When K4PtO4 (C2/m) is calculated with hybrid DFT (HSE06), the theoretical band gap is 1.51 eV.
When SrZnF4 (P21/c) is calculated with hybrid DFT (HSE06), the theoretical band gap is 6.96 eV.